formula	symmetry	case	method	remark	result
atomic H adsorbed on Al-terminated θ-CuAl2(001) precovered with 3.8 (Cp) per nm²	-	1.83 nm² cell	rev-vdW-DF2	the surface itself rearranges; the search may have missed a lower arrangement of the layer	shortest H–Al bond length between adsorbate and surface 1.72 Å
the aqueous cleavage of the Ge-Ge bond of GeH(OH)2-GeH3 (a cluster model of germanium) by HF2⁻ with NH4⁺	-	3 further explicit waters, etchant at 1 mol/L, its parts already together, associative path	LC-ωPBE-D3(BJ)/SMD//B3LYP-D4	this method missed its lab check; ωB97M-V's barriers for Ge and SiGe are far above those from measured etch rates	activation free energy at 25 °C (largest rise from the reactants or any earlier minimum) 152.2 kJ mol⁻¹; log10(k$_{Eyring}$/s⁻¹) per bond at 25 °C with 1 mol/L pre-associated etchant -13.9
SiF$_{3}$-NHSi(NH$_{2}$)$_{3}$ + HF reaction in water (Si–N bond breaking, silicon nitride cluster model)	-	with 3 extra explicit water molecules and 1 M etchant, via an associative route other than the lowest route identified	ωB97M-V/SMD//B3LYP-D4	this method missed its lab check; ωB97M-V's Si-N barriers are far below those from measured etch rates	activation free energy at 25 °C (largest rise from the reactants or any earlier minimum) 60.4 kJ mol⁻¹
CdTe (F-43m) with Cu on 3.12% of the Cd sites (4.5×10²⁰ cm⁻³)	-	periodic array of neutral dopants, at the undoped r2SCAN+rVV10 lattice, no spin-orbit coupling	r2SCAN	not checked against measurements	Fermi-surface spectral weight of the unfolded band 70 %; Cu character of the band at the Fermi surface 18 %; Fermi-surface band character from the original atom on the dopant site, before substitution 0.5 %
Th migration in bulk Ir	-	-	r2SCAN	this method missed its lab check	ΔE$_{sub}$ of Th relative to the most stable Th state there 0.00 eV; relative energy of the substitutional Th–vacancy pair on Ir sites, referenced to the most stable Th state there 0.45 eV
wurtzite GaN	-	$\mathrm{Fe_{Ga}}$-$\mathrm{N_{i}}$, charge +2, spin 2, about C1 symmetry, nucleus: Ga with 4 N at 1.93 to 1.96 Å, 3.18 Å from the atom with the most spin	DD-PBE0 on HSE06 geometries	may be spin-contaminated	C$_{Q}$(⁶⁹Ga) -8.19 MHz; ∫(ρ↑ − ρ↓) dV over the atom's Voronoi cell 0.009 electrons
gas-phase conversion of RhCl3 to Rh(CH3S)Cl2 via protonolysis by CH3SH with release of HCl	-	-	collision theory for hard spheres 5 Å across	not checked against measurements; no saddle was found, and the real rate may be far lower; needs a change of spin, so may be far slower	upper limit on log10 of the high-pressure limiting rate coefficient in cm³ molecule⁻¹ s⁻¹ for the singlet channel at 100 °C -9.5; upper limit on log10 of the high-pressure limiting rate coefficient in cm³ molecule⁻¹ s⁻¹ for the singlet channel at 200 °C -9.4; upper limit on log10 of the high-pressure limiting rate coefficient in cm³ molecule⁻¹ s⁻¹ for the singlet channel at 300 °C -9.4; upper limit on log10 of the high-pressure limiting rate coefficient in cm³ molecule⁻¹ s⁻¹ for the singlet channel at 400 °C -9.3
gas-to-solid reaction forming one W(s) from WBr5(g) and 5/4 N2H4(g), with 5/4 N2(g) and 5 HBr(g) as by-products	-	-	r²SCAN+rVV10//rev-vdW-DF2	this method missed its lab check, putting depositions too far uphill	electronic energy change of the reaction, ΔE 0.92 eV; free energy of reaction, ΔG$_{r}$, at 200 °C and a partial pressure of 1 bar for each gas -2.28 eV; free energy of reaction, ΔG$_{r}$, at 300 °C and a partial pressure of 1 bar for each gas -2.81 eV; free energy of reaction, ΔG$_{r}$, at 400 °C and a partial pressure of 1 bar for each gas -3.34 eV
cubic SrTiO3 (Pm-3m) with Ta on 6.25% of the Ti sites (1.0×10²¹ cm⁻³)	-	periodic array of neutral dopants, at the undoped r2SCAN lattice, no spin-orbit coupling	r2SCAN	the same calculation in HSE06 missed its lab check; forms that distort the whole host were lower	optical effective mass m*$_{opt}$ from rigidly filling the undoped host's conduction band with as many electrons 0.737 m₀; unscreened free-carrier plasma energy from rigid filling of the undoped host's conduction bands to the same electron concentration 1.40 eV
zinc-blende GaAs	F-43m	Ga on As's site next to O on As's site, charge +1, atom: As with 4 Ga at 2.48 to 2.58 Å, 3.6 Å from the defect	r²SCAN ΔSCF	such values missed their lab check; the ground state's spin is unsure; one k-point can split like atoms by about 0.3 eV	As 3d core-level shift relative to the perfect crystal 0.29 eV; initial-state term of ΔE$_{B}$(As 3d) (defective minus perfect crystal) 0.50 eV; final-state contribution to the As 3d core-level shift relative to the perfect crystal -0.21 eV
P_Ta in a-Ta$_{50}$C$_{25}$N$_{25}$	-	average over sites	r2SCAN	not checked against measurements; a learned potential made the glass	substitution energy relative to bulk P and bulk Ta 2.12 eV
Pca2₁ Hf$_{0.5}$Zr$_{0.5}$O$_{2}$ with Mg on 3.12% and Ta on 6.25% of the cation sites	-	fully relaxed, one Zr$_{15}$Hf$_{14}$Ta$_{2}$MgO$_{64}$ special quasirandom structure (SQS), single-domain, x_1 along the long axis and x_3 along P, with P referenced to fluorite	LDA	not checked against measurements	piezoelectric modulus d$_{33}$ -3.0 pm/V; piezoelectric modulus d$_{31}$ -1.5 pm/V; piezoelectric modulus d$_{32}$ -2.2 pm/V; piezoelectric modulus d$_{15}$ -1.9 pm/V; piezoelectric modulus d$_{24}$ 8.4 pm/V; d33,f (clamped film, along c) -4.21 pm/V
NbC	Fm-3m	interstitial Ag diffusion	r2SCAN	-	Bader atomic charge of silver in the transition-state configuration 0.02 e; local magnetic moment on Ag in the transition state 0 μ_B; transition-state relaxation volume 26.1 Å3; minimum Ag-C distance at the transition state 1.97 Å; minimum Ag-Nb distance at the transition state 2.29 Å
interstitial Ge near the interface of HfO2/SiO2 on Si0.75Ge0.25(001) strained to Si	-	7.0 Å into the Si0.75Ge0.25 from interface 4, the lower (001) face of Si0.75Ge0.25 against SiO2, bonded to 2 Ge + 4 Si at charge +2, bonded to 3 Si at charge -2	HSE06	one site in one model; a metastable level; this method missed its lab check; includes rebonding	offset ΔQ of the potential energy minima in the configuration coordinate diagram, +2/+1 36.1 amu^½ Å
bare Si(111)-(2×2) with adatoms and rest atoms	-	etch step COF2(g) → COF (on 1 Si) + F (on 1 Si) (COF2 breaking its C-F bond), lateral cell area of 1.54 nm²	RPBE//r²SCAN+rVV10	not checked against measurements; a barrierless path may exist; a higher saddle may lie on the way; other bonds change too; the path starts from an adduct; the saddle covers only a later part of the step; the saddle covers only part of the step	reverse activation energy 2.81 eV
cubic Y$_{2}$O$_{3}$	-	$\mathrm{Hf_{Y}}$-$\mathrm{V_{Y}}$, charge -1, spin 1/2, on the Y site with 6 O at a mean 2.28 Å and the Y site with 6 O at a mean 2.28 Å, about C1 symmetry, nucleus: Y with 6 O at 2.23 to 2.32 Å, 2.3 Å from the atom with the most spin	r²SCAN on HSE06 geometries	this charge is never the stable one; the isotropic part lacks core polarization	⁸⁹Y isotropic hyperfine coupling constant 6.84 MHz; ⁸⁹Y uniaxial hyperfine constant (A∥ − a$_{iso}$)/2 -0.45 MHz
Ge(111) with a monolayer of H (one on each outermost Ge atom)	-	etch step (*Ge)GeF3 + HCl(g) → *GeH + GeClF3(g) (HCl breaking the last Ge-Ge back bond; once the site has reacted with 2 HF), periodic slab with a lateral area of 1.25 nm²	r²SCAN+rVV10	its k-points omit Γ, so the gap may be too wide; may include the relief of strain in an etched pit	calculated E$_{LUMO}$ − E$_{HOMO}$ of the reacted thin slab (surface states counted, any gas product removed) 1.56 eV
β-Si$_{3}$N$_{4}$(0001) with surface densities of 6.0 nm⁻² for NH$_{2}$ and 6.0 nm⁻² for NH	-	band of the N-H stretch of weakly hydrogen-bonded NH2 bonded to Hf and Si (the higher in wavenumber of 2 such; one mode per cell) at the reacting site after the step N-H* + HfBr4 → N-HfBr3* + HBr, lateral cell size 1.5 nm²	PBEsol	such values missed their lab check in r2SCAN+rVV10; the product may have lower forms	band position (harmonic approximation) 3403 cm^-1
polar orthorhombic (Pca21) HfO2 with Al on 6.25% of the cation sites and V on 6.25% of the cation sites	-	stress-free, one quasi-random Hf28Al2V2O64 cell, lowest unconstrained path found for polarization reversal in 32 formula units	LDA	not checked against measurements; the path passes a structure below both polar states	polarisation switching barrier 21.3 meV per formula unit
Ti$_{5}$Si$_{3}$	P6$_{3}$/mcm	S at a vacancy trap on the Si sublattice, S coordination: 9 Ti + 2 Si, vacancy E$_{f}$ included, S ref.: H$_{2}$S with H$_{2}$ evolved, Si ref.: pure element	RPBE on rescaled r²SCAN geometries	not checked against measurements	heat of solution without zero-point correction -0.15 eV; solution energy including r2SCAN zero-point energy -0.23 eV
a-InGaZnO$_{4}$ (6.9 OH/nm²)	-	band of the Ti-Cl stretch of Cl bonded to Ti (mixed with the Ti-O stretch of OH bonded to Ga and Ti; the higher in wavenumber of 2 such; one mode per cell) at the reacting site after the step O-H* + TiCl4 → O-TiCl3* + HCl, lateral cell size 1.2 nm²	rev-vdW-DF2	not checked against measurements; one small patch, and a learned potential made the glass; the product may have lower forms	absolute IR intensity A per cell (E-field perpendicular to the surface) 10 km/mol
(101) surface of α-cristobalite SiO$_{2}$ with 4.9 Q³ silanols/nm²	-	band of the bend of CH bonded to two C and Hf (the 6th highest in wavenumber of 6 such; 6 modes per cell) at the reacting site after the step O-H* + HfCp2Cl2 → O-Hf(C5H5)2Cl* + HCl, lateral cell size 1.6 nm²	r²SCAN+rVV10	such values missed their lab check in r2SCAN+rVV10; the product may have lower forms	harmonic wavenumber of the lowest mode in the band 815 cm^-1; highest harmonic normal-mode frequency within the band 865 cm^-1
bare MgO (100) substrate	-	C atom (bonded to 3 H and N; one of 4 alike) of intact adsorbed Zr(NEtMe)4, at a coverage of 0.71/nm²	PBEsol ΔSCF on r²SCAN+rVV10 geometries	not checked against measurements	core-electron binding-energy shift, C 1s, relative to C bonded to 3 H and N in Zr(NEtMe)4 gas, averaged over 4 such sites -0.84 eV
gas-phase oxidative addition Ru(CH3)Cp(CO) + CH3CH2I → Ru(C2H5)(CH3)CpI(CO)	-	-	PW6B95-D3(BJ)//ωB97X-D3(BJ)	the same calculation in ωB97M-V missed its lab check on transition metals' reaction enthalpies	enthalpy of reaction at 298 K -98.0 kJ mol⁻¹
AlSb:S (F-43m, N_S = 2.7×10²⁰ cm⁻³, 1.56% of Sb sites)	-	periodically repeated neutral dopants, r2SCAN+rVV10 lattice constants of the pristine host, site symmetry -43m	r2SCAN	not checked against measurements	⟨d$_{NN}$⟩ around S 2.518 Å; S displacement from the substitutional site 0.00 Å; average bond length of the replaced host atom before doping 2.667 Å
w-AlN	-	$\mathrm{Y_{Al}}$ defect, charge +1, spin 1/2, about Cs symmetry, nucleus: Al with 4 N at 1.87 to 1.90 Å, 4.53 Å from the atom with the most spin, mean of 2 alike	r²SCAN on HSE06 geometries	the isotropic part lacks core polarization	²⁷Al Fermi contact coupling A$_{iso}$ 0.39 MHz; b(²⁷Al) = (A$_{∥}$ − A$_{iso}$)/2 1.84 MHz
amorphous 5:1:3 indium-gallium-zinc oxide	-	In atom (with a share of the trapped electrons; neighbours O at 2.08, 2.25 and 2.37 Å; nearest metal Zn at 2.81 Å; 2.73 Å from the defect) at interstitial H (charge -1; as a hydroxyl; nearest metals In at 2.3 Å, Zn at 2.5 Å, In at 2.5 Å, In at 2.7 Å and Zn at 3.0 Å)	r2SCAN	such values missed their lab check, which had only other elements; a learned potential made the glass; metals trap two of the electrons, and in HSE06 such forms are almost never as stable as charge +1; includes a lasting rearrangement of the glass	¹¹⁵In quadrupolar coupling constant C_Q -370 MHz; electric-field-gradient (EFG) asymmetry η 0.43
amorphous 3:2:1 indium-gallium-zinc oxide	-	Ga atom (bonded to 4 O; 3.22 Å from the defect) at interstitial H (charge +1; as a hydroxyl; nearest metals Ga at 2.4 Å, In at 2.5 Å, In at 2.8 Å, In at 2.9 Å and In at 3.0 Å)	r2SCAN	not checked against measurements; a learned potential made the glass; without the cell's charged background, about 0.2 eV higher per unit of positive charge; with the core hole its sign may differ	Ga 1s binding energy shift without final-state effects, relative to the Ga average in the defect-free film 0.32 eV; Ga 1s binding energy shift without final-state effects, relative to the same atom in the absence of the defect -0.01 eV
Pca2₁ Hf$_{0.5}$Zr$_{0.5}$O$_{2}$ with Si on 3.12% and Ce on 3.12% of the cation sites	-	no applied stress, Hf$_{15}$Zr$_{15}$SiCeO$_{64}$ quasirandom supercell (one configuration), homogeneous reversal via polar-spacer layer interchange	r²SCAN+rVV10	not checked against measurements	ΔE(reversed − initial), same dopant site occupancy 6.7 meV per formula unit; c-axis spontaneous polarization, half the polarization change on switching 49.0 μC/cm²
amorphous oxide of In and Ga in the atomic ratio 1:5	-	13 non-hydroxyl O atoms (those within 4 Å of the defect) at interstitial H (charge -1; as a hydroxyl; nearest metals In at 2.5 Å, Ga at 2.6 Å, Ga at 2.6 Å, In at 3.0 Å and Ga at 3.2 Å)	r2SCAN	not checked against measurements; a learned potential made the glass; metals trap two of the electrons, and in HSE06 such forms are almost never as stable as charge +1; without the cell's charged background, about 0.2 eV higher per unit of positive charge	average defect-induced change in the initial-state O 1s binding energy of the same atoms -0.04 eV
anatase (TiO$_{2}$)	-	$\mathrm{Co_{Ti}}$ defect, charge 0, spin 1/2, about C2v symmetry, nucleus: Ti with 6 O at 1.92 to 2.00 Å, 3.03 Å from the atom with the most spin, mean of 2 alike	DD-PBE0 on HSE06 geometries	a lower, rearranged state exists	∫(ρ↑ − ρ↓) dV over the atom's Voronoi cell 0.001 electrons
hydroxylated wurtzite ZnO(10-10) (OH_t 3.0 nm⁻², OH_br 3.0 nm⁻², H$_{2}$O 3.0 nm⁻²)	-	surface O atom (bonded to 3 Zn, and to Zn of the adsorbate; 1.6 Å below the adsorbate-free surface's top heavy atom) beside the adsorbed product of the step O-H* + ZnEt2 → O-ZnEt* + C2H6, at a coverage of 0.75/nm²	PBEsol ΔSCF on r²SCAN+rVV10 geometries	its lab check passed, but had no case like this; the product may have lower forms	binding energy E$_{b}$ of the oxygen 1s level with respect to the vacuum level of the surface without adsorbates (calibrated to one measured line) 535.29 eV; O 1s BE shift from the substrate signal 0.24 eV